Computed values

the gas-phase dissociative electron attachment e⁻ + ZrCpMe → ZrMe⁻ + Cp; B2GP-PLYP-D3(BJ)//ωB97X-D3(BJ) (remark: not checked against measurements; spin-contaminated); 0 K thermochemical threshold energy 4.15 eV
interstitial N at the coincidence interface of NiAl(110) with two sheets of graphene, most stable interstitial site, one solute atom per 1.04 nm², matched at 9:20 surface cells, rotated by 30°, graphene strained by 0.8% and -1.2%; r2SCAN+rVV10 (remark: not checked against measurements; an idealized interface, with no sites tried inside the graphene); solute segregation energy from a bulk interstitial position in NiAl (negative for binding) -1.82 eV
m-ZrO2 (001) slab in vacuum (P21/c, 2 cation layers), with 2 H2O taken up on each face per 27 Å² cell; HSE06 on r2SCAN+rVV10 geometries (remark: not checked against measurements; sensitive to the arrangement of H); absolute vacuum-level difference between the two surfaces 0.00 eV; ionization potential change ΔI compared with the bare slab (bulk valence band top to vacuum level, both faces averaged) -0.85 eV
hydroxylated monoclinic HfO2(001), with 7.6 bridging OH per nm², reaction O-H* + GaMe3 → O-GaMe2* + CH4 (first ligand exchange), 1.06 nm² cell; HSE06-D3(BJ)//r2SCAN+rVV10; calculated pre-reaction bandgap of the thin slab with surface states included 5.94 eV; pre-reaction HOMO level of the slab relative to E_vac -7.85 eV; E_LUMO − E_vac of the slab before reaction -1.92 eV; calculated band gap E_g of the thin slab with surface states at the transition-state geometry 5.30 eV; calculated thin-slab band gap with surface states for the product surface after any gaseous product has desorbed 5.49 eV; post-reaction HOMO level of the slab relative to E_vac (any gaseous by-product removed) -7.14 eV
amorphous InGaZnO4 with a low mass density of 5.53 g cm⁻³, random atom, defect-free; r2SCAN ΔSCF (remark: not checked against measurements; a learned potential made the glass); site-averaged In 3d CLS (16 sites, site BE minus mean In BE in the defect-free film) 0.01 eV; lowest of 16 site-resolved indium 3d binding-energy shifts, with the indium mean in the defect-free film taken as zero -0.44 eV; highest In 3d core-level shift among 16 sites, relative to the mean In 3d binding energy of the defect-free film 0.31 eV; 1σ spread of the In 3d core-level binding-energy shift over 16 sites 0.19 eV; mean In 3d core-level binding-energy shift over the 6 sites bonded to 5 O (relative to the In mean in the defect-free film) 0.05 eV; mean In 3d core-level binding-energy shift over the 10 sites bonded to 6 O (relative to the In mean in the defect-free film) -0.01 eV
anatase-phase TiO2 in which 2 Y and 1 W replace Ti atoms in a cell of 8 formula units, lowest arrangement found, stress-free, space group P1, the ideal anatase cell's axes a ≤ b, single domain at 0 K and fixed strain; r2SCAN+rVV10 with PBEsol's Born charges and ε∞ (remark: this method missed its lab check; the anatase cell is partly reconstructed; seems to include a switch that may be irreversible); effective k value along b over ±1 MV/cm 92.4; field-induced polarization at 1 MV/cm along the b axis, for the stiffer field polarity 2.96 μC cm⁻²; energy storage density at 1 MV/cm along b, in the stiffer direction 1.44 J/cm³; field-induced polarization at 1 MV/cm along b in the softer sense 13.22 μC cm⁻²; b-axis energy storage density (ESD) at 1 MV/cm in the softer sense 3.04 J/cm³
alpha-quartz SiO2 (space group P3221), N on O's site next to interstitial F, charge -1, spin 1/2, about C1 symmetry, nucleus: F with 1 Si at 1.72 Å, part of the defect, 2.22 Å from the atom with the most spin; HSE06 hybrid DFT (remark: in a test radical the isotropic part was over 25% off the all-electron value); smallest-magnitude principal value of the ¹⁹F hyperfine tensor 49.2 MHz; middle-magnitude ¹⁹F HFC tensor principal component 49.6 MHz; ¹⁹F principal hyperfine coupling constant (largest in magnitude) 532 MHz; core spin-polarization component of the ¹⁹F isotropic HFCC -110 MHz
bare NiO(100), reaction Ni* + 2 HCl(g) + 2 NMe3(g) → Ni vacancy holding 2 H + NiCl2(NMe3)2(g) at a top Ni atom (originally bonded to 5 O), 1.38 nm² cell; rev-vdW-DF2//r2SCAN+rVV10 (remark: not checked against measurements); overall reaction energy, normalised to the number of atoms removed -1.97 eV
a-In–Ga–Zn–O with cation ratio In:Ga:Zn = 5:1:6, O atom (neighbours Zn at 1.98 Å (which has 4 O), In at 2.07 Å (4 O), Zn at 2.09 Å (4 O), Zn at 2.13 Å (4 O); 2.54 Å from the defect) at an O vacancy (charge +2; the missing O was bonded to 2 In and 2 Zn; nearest metals In at 2.5 Å, Zn at 2.6 Å, Zn at 2.6 Å, Zn at 2.6 Å and In at 2.7 Å); r2SCAN with half a core hole (remark: such values missed their lab check; a learned potential made the glass); O K-edge XAS onset shift vs. the same atom in the defect-free structure -0.56 eV; O K-edge NEXAFS centroid shift referenced to the same atom without the defect -0.30 eV
TiI4 on the Ru(0001) surface covered by one monolayer of H occupying fcc threefold hollows, coverage 0.99 per nm², intact; r2SCAN+rVV10; shortest adsorbate-surface I(ads)···Ru(surf) contact (non-bonded) 4.02 angstrom; maximum adsorption-induced I–Ti bond length change 0.006 angstrom
asymmetric 50.1° grain boundary (2 -3 0)/(-2 8 -7) (Σ39) in fcc Al; r2SCAN + Landauer transport (remark: this method missed its lab check; a lower structure may exist); area-normalized resistance 0.421 fΩ m²; average electron reflection coefficient, incident from the (2 -3 0) grain 36.5 %; average electron reflection coefficient, incident from the (-2 8 -7) grain 36.7 %; Landauer conductance per unit cross-sectional area 0.8707 ×10¹⁵ S/m²
TiH⁺ + H dissociation channel of the isolated, rearranged TiH2⁺ ion; ωB97M-V//ωB97X-D3(BJ) (remark: not checked against measurements); dissociation energy (T = 0 K) 2.34 eV